Calculated properties

Within r²SCAN, monoclinic Pt4TaHf (C2/m) (remark: metallic, and in good metals electrons carry most of the heat) is found to have a bulk/shear modulus ratio of 2.83, a P-wave velocity VP of 4.27 km/s, a vt of 2.09 km/s, an average sound speed v_avg of 2.35 km/s, a ΘD of 274 K and an amorphous limit of the lattice thermal conductivity of 0.72 W/mK.